SiO2 (amorphous, dried, strained and exposed Si, free OH: 1.4/nm²), O atom (bonded to C, and to Si of the surface) of intact adsorbed CF3COOH, 0.69 nm⁻² coverage; HSE06 ΔSCF on r2SCAN+rVV10 geometries (remark: its lab check passed, but had no case like this; one small patch, and a learned potential made the glass; the surface is metastable, as it has a lower form; at best metastable, as a reacted form is lower); core-level O 1s binding energy (from the vacuum level of the adsorbate-free surface, calibrated to one measured line): 540.51 eV; core-level O 1s binding-energy shift (relative to the substrate's own line): 2.35 eV
hydroxylated monoclinic HfO2(-111), with 2.3 terminal OH and 2.3 bridging OH per nm², surface O atom (bonded to Hf, and to Hf of the adsorbate; 0.1 Å above the adsorbate-free surface's top heavy atom) beside the adsorbed product of the step O-H* + O-Hf(MeCp)2(OMe)* → (O)2Hf(MeCp)2* + MeOH (earlier: Hf(MeCp)2Me(OMe) binds at O-H and loses Me as CH4), coverage 0.76 per nm²; r2SCAN ΔSCF on r2SCAN+rVV10 geometries (remark: its lab check passed, but had no case like this; the product may have lower forms); core-level O 1s binding energy (from the vacuum level of the adsorbate-free surface, calibrated to one measured line): 534.55 eV; core-level O 1s binding-energy shift (relative to the substrate's own line): -0.66 eV; initial-state part of the O 1s shift (relative to the substrate's own line): -0.60 eV; final-state (screening) part of the O 1s shift (relative to the substrate's own line): -0.06 eV
bare alpha-Al2O3 (0001), surface O atom (bonded to 5 Al; 2.2 Å below the adsorbate-free surface's top heavy atom) beside reacted ZnMe2 (split into CH3Zn (on O) and CH3 (on Al)), 0.73 nm⁻² coverage; PBEsol ΔSCF on r2SCAN+rVV10 geometries (remark: its lab check passed, but had no case like this; other products may be lower); core-level O 1s binding energy (from the vacuum level of the adsorbate-free surface, calibrated to one measured line): 535.78 eV; core-level O 1s binding-energy shift (relative to the substrate's own line): 0.32 eV